First-principles data

AuFr<sub>2</sub>OH (No. 11) | r2SCAN+rVV10 | Au 5d PDOS per atom integrated over occupied states 9.9 | occupied Au 5d band centre relative to the VBM -1.65 eV | O 2p PDOS per atom integrated over occupied states 5.2 | occupied O 2p band centre relative to the VBM -1.80 eV | H 1s PDOS per atom integrated over occupied states 0.3 | occupied H 1s band centre relative to the VBM -4.52 eV